Simulation summary

[r2SCAN] La2NbIr3Ge4 (P-4m2), 193Ir Mössbauer spectrum: site-averaged isomer shift δ_IS (rel. to Ir metal) = 0.40 mm/s